Compound	Symmetry	System	Method	avg. 1NN radial relaxation around the defect (+ outward, − inward) [Å]	Maximum host-atom displacement [Å]
trigonal Hf₃TiSSe₇	P3m1, #156	neutral vacancy on the Se sublattice (site 2 of 7), 36-atom simulation cell	r²SCAN+D3(BJ)	0.290	0.317